1. RbSr2BiO5 in Immm: evGW0@r²SCAN theoretical direct band gap 3.583 eV
2. rhombohedral B3Ga4N6P in R3m: GGA-PBEsol theoretical direct band gap 0.838 eV
3. orthorhombic AuRbTe2Zn in Cmme: r²SCANh theoretical direct band gap 2.718 eV
4. orthorhombic Ag2Cl5In in Cmcm: HSE theoretical direct band gap 3.113 eV